Computed values

gaseous CaH2, name: calcium dihydride; G0W0@ωB97X-D3(BJ)//ωB97X-D3(BJ) (remark: not checked against measurements); binding energy of occupied level 2, counted from the highest, with levels of like energy grouped: 9.6 eV
gaseous SnCl(NH2), name: amidochlorotin; G0W0@ωB97X-D3(BJ)//ωB97X-D3(BJ) (remark: not checked against measurements); binding energy of occupied level 2, counted from the highest, with levels of like energy grouped: 10.0 eV; binding energy of occupied level 3, counted from the highest, with levels of like energy grouped: 11.3 eV; binding energy of occupied level 4, counted from the highest, with levels of like energy grouped: 12.7 eV; binding energy of occupied level 5, counted from the highest, with levels of like energy grouped: 16.3 eV; binding energy of occupied level 6, counted from the highest, with levels of like energy grouped: 24.0 eV; binding energy of occupied level 7, counted from the highest, with levels of like energy grouped: 26.2 eV
gaseous Bi(vinyl)3, name: trivinylbismuth; G0W0@ωB97X-D3(BJ)//ωB97X-D3(BJ) (remark: not checked against measurements); binding energy of occupied level 2, counted from the highest, with levels of like energy grouped: 9.8 eV; binding energy of occupied level 3, counted from the highest, with levels of like energy grouped: 10.2 eV; binding energy of occupied level 4, counted from the highest, with levels of like energy grouped: 10.5 eV; binding energy of occupied level 5, counted from the highest, with levels of like energy grouped: 13.5 eV; binding energy of occupied level 6, counted from the highest, with levels of like energy grouped: 13.9 eV; binding energy of occupied level 7, counted from the highest, with levels of like energy grouped: 15.2 eV
gaseous TeH(hmds), name: (bis(trimethylsilyl)amido)hydridotellurium; G0W0@ωB97X-D3(BJ)//ωB97X-D3(BJ) (remark: not checked against measurements); binding energy of occupied level 2, counted from the highest, with levels of like energy grouped: 9.1 eV; binding energy of occupied level 3, counted from the highest, with levels of like energy grouped: 10.6 eV; binding energy of occupied level 4, counted from the highest, with levels of like energy grouped: 10.8 eV; binding energy of occupied level 5, counted from the highest, with levels of like energy grouped: 11.2 eV; binding energy of occupied level 6, counted from the highest, with levels of like energy grouped: 11.9 eV; binding energy of occupied level 7, counted from the highest, with levels of like energy grouped: 12.0 eV
gaseous LiCl, name: lithium chloride; G0W0@ωB97X-D3(BJ)//ωB97X-D3(BJ) (remark: not checked against measurements); binding energy of occupied level 2, counted from the highest, with levels of like energy grouped: 10.7 eV; binding energy of occupied level 3, counted from the highest, with levels of like energy grouped: 22.7 eV
gaseous SnH3(tBu), name: (tert-butyl)trihydridotin; G0W0@ωB97X-D3(BJ)//ωB97X-D3(BJ) (remark: not checked against measurements); binding energy of occupied level 2, counted from the highest, with levels of like energy grouped: 11.5 eV; binding energy of occupied level 3, counted from the highest, with levels of like energy grouped: 12.0 eV; binding energy of occupied level 4, counted from the highest, with levels of like energy grouped: 13.3 eV; binding energy of occupied level 5, counted from the highest, with levels of like energy grouped: 13.9 eV; binding energy of occupied level 6, counted from the highest, with levels of like energy grouped: 15.1 eV; binding energy of occupied level 7, counted from the highest, with levels of like energy grouped: 15.2 eV
gaseous InCl2(hmds), name: (bis(trimethylsilyl)amido)dichloroindium; G0W0@ωB97X-D3(BJ)//ωB97X-D3(BJ) (remark: not checked against measurements); binding energy of occupied level 2, counted from the highest, with levels of like energy grouped: 10.4 eV; binding energy of occupied level 3, counted from the highest, with levels of like energy grouped: 11.1 eV; binding energy of occupied level 4, counted from the highest, with levels of like energy grouped: 11.4 eV; binding energy of occupied level 5, counted from the highest, with levels of like energy grouped: 11.7 eV; binding energy of occupied level 6, counted from the highest, with levels of like energy grouped: 11.7 eV; binding energy of occupied level 7, counted from the highest, with levels of like energy grouped: 12.2 eV
gaseous ZnEtPh, name: ethyl(phenyl)zinc; G0W0@ωB97X-D3(BJ)//ωB97X-D3(BJ) (remark: not checked against measurements); binding energy of occupied level 2, counted from the highest, with levels of like energy grouped: 9.1 eV; binding energy of occupied level 3, counted from the highest, with levels of like energy grouped: 10.8 eV; binding energy of occupied level 4, counted from the highest, with levels of like energy grouped: 11.9 eV; binding energy of occupied level 5, counted from the highest, with levels of like energy grouped: 12.3 eV; binding energy of occupied level 6, counted from the highest, with levels of like energy grouped: 12.3 eV; binding energy of occupied level 7, counted from the highest, with levels of like energy grouped: 12.6 eV
gaseous In(CF3), name: (trifluoromethyl)indium; G0W0@ωB97X-D3(BJ)//ωB97X-D3(BJ) (remark: not checked against measurements); binding energy of occupied level 2, counted from the highest, with levels of like energy grouped: 12.6 eV; binding energy of occupied level 3, counted from the highest, with levels of like energy grouped: 14.2 eV; binding energy of occupied level 4, counted from the highest, with levels of like energy grouped: 14.7 eV; binding energy of occupied level 5, counted from the highest, with levels of like energy grouped: 15.8 eV; binding energy of occupied level 6, counted from the highest, with levels of like energy grouped: 18.0 eV; binding energy of occupied level 7, counted from the highest, with levels of like energy grouped: 18.8 eV
gaseous ZnH(iPr), name: hydrido(isopropyl)zinc; G0W0@ωB97X-D3(BJ)//ωB97X-D3(BJ) (remark: not checked against measurements); binding energy of occupied level 2, counted from the highest, with levels of like energy grouped: 11.7 eV; binding energy of occupied level 3, counted from the highest, with levels of like energy grouped: 12.0 eV; binding energy of occupied level 4, counted from the highest, with levels of like energy grouped: 13.6 eV; binding energy of occupied level 5, counted from the highest, with levels of like energy grouped: 14.0 eV; binding energy of occupied level 6, counted from the highest, with levels of like energy grouped: 14.9 eV; binding energy of occupied level 7, counted from the highest, with levels of like energy grouped: 15.2 eV